Computed values

1. CoCrP (Pnma, No. 62): HSE12 magnetic moment 1.33 μ_B/atom
2. AlMn, (100) thin film, around 8 Å in thickness, indices relative to the ordered structure's axes, outermost Al exchanged for In: r²SCAN magnetic moment 1.69 μ_B/atom
3. Ni6Rh3Co3Zr4 (Fmmm, No. 69): PBEsol magnetic moment 0.23 μ_B/atom
4. NiCo4V (C2/m, No. 12): PBEsol (remark: doubtful) magnetic moment 0.70 μ_B/atom